Simulation summary

Formula & Space group & Case & experiment & Theory & Result \\
\hline
Sr3TiSn2O9 & P-3m1 & - & - & r2SCAN meta-GGA & calculated density 5.943 g/cc; avg. NN distance rNN 2.150 Å; unit cell dimension a 5.669 Å; c lattice constant 6.948 Å; mean interatomic distance between strontium and its 12 nearest neighbouring atoms 2.836 Å \\
BaRa3F8 & Pm-3m, No. 221 & - & - & HSE06 hybrid DFT & calculated density 6.267 g/cc; avg. NN distance rNN 2.726 Å; unit cell dimension a 6.352 Å; mean interatomic distance between radium and its 8 nearest neighbouring atoms 2.763 Å; mean interatomic distance between barium and its 8 nearest neighbouring atoms 2.714 Å \\
ScV3O6 & R3, No. 146 & - & - & r2SCAN meta-GGA & calculated density 4.683 g/cc; avg. NN distance rNN 1.984 Å; unit cell dimension a 5.083 Å; c lattice constant 13.97 Å; mean interatomic distance between vanadium and its 6 nearest neighbouring atoms 2.024 Å; mean interatomic distance between scandium and its 6 nearest neighbouring atoms 2.118 Å \\
GaAlAs2 & Pmn2_1, No. 31 & - & - & r2SCAN meta-GGA & calculated density 4.484 g/cc; avg. NN distance rNN 2.453 Å; unit cell dimension a 4.000 Å; lattice constant b 6.927 Å; c lattice constant 6.590 Å; mean As-site bond distance (CN = 4) 2.457 Å \\
K2PbBiSb & Ima2, No. 46 & - & - & r2SCAN meta-GGA & calculated density 4.761 g/cc; avg. NN distance rNN 3.225 Å; unit cell dimension a 7.724 Å; lattice constant b 14.62 Å; c lattice constant 7.610 Å; mean interatomic distance between antimony and its 2 nearest neighbouring atoms 2.945 Å \\
Bi2Sb4O8Te & P-1, No. 2 & - & - & HSE06 hybrid DFT & calculated density 5.596 g/cc; avg. NN distance rNN 2.061 Å; unit cell dimension a 6.762 Å; lattice constant b 7.279 Å; c lattice constant 8.495 Å; mean Te-site bond distance (CN = 12) 3.636 Å \\
AlRu2B2 & P4/mbm, No. 127 & - & - & r2SCAN meta-GGA & calculated density 8.148 g/cc; avg. NN distance rNN 2.187 Å; unit cell dimension a 6.033 Å; c lattice constant 2.808 Å; mean Al-site bond distance (CN = 14) 2.604 Å \\
ZnIn4P4Se & R3m, No. 160 & - & - & HSE06 hybrid DFT & calculated density 4.776 g/cc; avg. NN distance rNN 2.501 Å; unit cell dimension a 4.156 Å; c lattice constant 50.75 Å; mean Zn-site bond distance (CN = 4) 2.499 Å \\
Cd3HgSeTe3 & Pmm2, No. 25 & - & - & r2SCAN meta-GGA & calculated density 6.175 g/cc; avg. NN distance rNN 2.756 Å; unit cell dimension a 4.571 Å; lattice constant b 9.142 Å; c lattice constant 6.433 Å; mean Hg-site bond distance (CN = 4) 2.832 Å \\
LuGaAl2S6 & R3m, No. 160 & - & - & r2SCAN meta-GGA & calculated density 3.776 g/cc; avg. NN distance rNN 2.331 Å; unit cell dimension a 3.687 Å; c lattice constant 55.03 Å; d_avg (S site to first-shell neighbours) 2.545 Å \\
Sc3Ru2Zn & P4/mmm, No. 123 & - & - & r2SCAN meta-GGA & calculated density 6.518 g/cc; avg. NN distance rNN 2.767 Å; unit cell dimension a 3.246 Å; c lattice constant 9.732 Å; mean Zn-site bond distance (CN = 14) 3.050 Å \\
WNiPt3 & Cm, No. 8 & - & - & r2SCAN meta-GGA & calculated density 19.14 g/cc; avg. NN distance rNN 2.660 Å; unit cell dimension a 8.644 Å; lattice constant b 3.815 Å; c lattice constant 6.084 Å; conventional unit-cell parameter β 134.3 deg \\
Na3Sr3Zn3Bi2As & Imm2 & - & - & r2SCAN meta-GGA & calculated density 5.038 g/cc; avg. NN distance rNN 3.201 Å; unit cell dimension a 5.383 Å; lattice constant b 16.28 Å; c lattice constant 7.680 Å; mean interatomic distance between bismuth and its 8 nearest neighbouring atoms 3.385 Å \\
Zn3ScS4 & Cmmm, No. 65 & - & - & r2SCAN meta-GGA & calculated density 4.499 g/cc; avg. NN distance rNN 2.557 Å; unit cell dimension a 7.349 Å; lattice constant b 10.31 Å; c lattice constant 3.597 Å; mean Zn-site bond distance (CN = 6) 2.564 Å \\
MgS2 & Pa-3 & +1% biaxial strain in the (001) plane & - & r2SCAN meta-GGA & calculated density 2.557 g/cc; avg. NN distance rNN 2.252 Å; smallest first-neighbour distance of magnesium 2.581 Å; distance from magnesium to the furthest atom in its first coordination sphere 2.614 Å; εzz (z normal to the (001) plane) -0.590 % \\
NaH4WNS4 & I-4, No. 82 & - & - & HSE06+D3 & calculated density 2.834 g/cc; avg. NN distance rNN 1.717 Å; unit cell dimension a 7.803 Å; c lattice constant 6.798 Å; mean Na-site bond distance (CN = 4) 2.809 Å \\
CsYSSe & R3m, No. 160 & - & - & r2SCAN meta-GGA & calculated density 4.468 g/cc; avg. NN distance rNN 2.992 Å; unit cell dimension a 4.153 Å; c lattice constant 24.84 Å; mean Y-site bond distance (CN = 6) 2.839 Å \\
Ba2FeGa & R3m, No. 160 & - & - & DFT (PBEsol) & calculated density 4.829 g/cc; avg. NN distance rNN 2.898 Å; unit cell dimension a 4.323 Å; c lattice constant 25.52 Å; mean Ga-site bond distance (CN = 3) 2.496 Å \\
Zn3Mg3Se5Te & P3m1 & - & - & r2SCAN meta-GGA & calculated density 4.293 g/cc; avg. NN distance rNN 2.518 Å; unit cell dimension a 4.151 Å; c lattice constant 20.52 Å; mean Mg-site bond distance (CN = 4) 2.593 Å \\
Cd3HgSSe2Te & Cm, No. 8 & - & - & r2SCAN meta-GGA & calculated density 6.011 g/cc; avg. NN distance rNN 2.615 Å; unit cell dimension a 8.745 Å; lattice constant b 8.756 Å; c lattice constant 7.562 Å; conventional unit-cell parameter β 125.3 deg \\
NbV3Se10 & P1, No. 1 & - & - & DFT (PBEsol) & calculated density 6.044 g/cc; avg. NN distance rNN 2.399 Å; unit cell dimension a 6.255 Å; lattice constant b 6.260 Å; c lattice constant 8.122 Å; mean interatomic distance between niobium and its 6 nearest neighbouring atoms 2.532 Å \\
AcLu3O6 & Cm, No. 8 & - & - & DFT (PBEsol) & calculated density 10.09 g/cc; avg. NN distance rNN 2.203 Å; unit cell dimension a 13.43 Å; lattice constant b 3.507 Å; c lattice constant 6.649 Å; conventional unit-cell parameter β 117.0 deg \\
MoPt & P4/nmm, No. 129 & - & MoPt (phase not stated): density = 15.7 g/cm³ (approximate) & r2SCAN meta-GGA & calculated density 15.70 g/cc; avg. NN distance rNN 2.723 Å; unit cell dimension a 2.728 Å; c lattice constant 8.277 Å; mean Mo-site bond distance (CN = 12) 2.799 Å \\
YbPt2Si2 & I4/mmm, No. 139 & - & - & r2SCAN meta-GGA & calculated density 12.04 g/cc; avg. NN distance rNN 2.554 Å; mean Pt-site bond distance (CN = 4) 2.446 Å \\
Al8Sb5As3 & R3 & - & - & r2SCAN meta-GGA & calculated density 4.402 g/cc; avg. NN distance rNN 2.539 Å; unit cell dimension a 10.39 Å; c lattice constant 12.71 Å; mean interatomic distance between arsenic and its 4 nearest neighbouring atoms 2.546 Å; mean interatomic distance between antimony and its 4 nearest neighbouring atoms 2.676 Å \\
ScSb2 & I4/mcm, No. 140 & - & - & r2SCAN meta-GGA & calculated density 6.379 g/cc; avg. NN distance rNN 2.909 Å; unit cell dimension a 6.788 Å; c lattice constant 6.518 Å; mean Sc-site bond distance (CN = 10) 3.102 Å \\
KTaO3 & Pm-3m, No. 221 & [001] axis strained uniaxially by +2.4% & unstrained KTaO3 (perovskite type, Pm-3m): density = 7.013 g/cm³ (X-ray cell volume) & r2SCAN meta-GGA & calculated density 6.890 g/cc; avg. NN distance rNN 2.164 Å; smallest first-neighbour distance of tantalum 1.988 Å; distance from tantalum to the furthest atom in its first coordination sphere 2.043 Å; average lateral strain -0.350 % \\
Pd3AgAu2O6 & P2/m, No. 10 & - & - & r2SCAN meta-GGA & calculated density 9.233 g/cc; avg. NN distance rNN 2.052 Å; unit cell dimension a 4.525 Å; lattice constant b 5.358 Å; c lattice constant 6.955 Å; conventional unit-cell parameter β 102.0 deg \\
CsK2Tl2H5 & C2/m, No. 12 & - & - & DFT (PBEsol) & calculated density 4.840 g/cc; avg. NN distance rNN 2.593 Å; unit cell dimension a 12.46 Å; lattice constant b 4.023 Å; c lattice constant 9.796 Å; conventional unit-cell parameter β 119.2 deg \\
SrCuSbF & P4/nmm & - & - & r2SCAN meta-GGA & calculated density 5.867 g/cc; avg. NN distance rNN 2.545 Å; unit cell dimension a 4.044 Å; c lattice constant 10.10 Å; mean Sb-site bond distance (CN = 4) 2.618 Å \\
BeZn4Te5 & I-4m2, No. 119 & - & - & r2SCAN meta-GGA & calculated density 5.517 g/cc; avg. NN distance rNN 2.596 Å; unit cell dimension a 4.254 Å; c lattice constant 30.22 Å; mean Te-site bond distance (CN = 4) 2.610 Å \\
InGa4As4Bi & Imm2, No. 44 & - & - & r2SCAN meta-GGA & calculated density 5.857 g/cc; avg. NN distance rNN 2.521 Å; unit cell dimension a 4.162 Å; lattice constant b 4.163 Å; c lattice constant 29.53 Å; mean Bi-site bond distance (CN = 4) 2.675 Å \\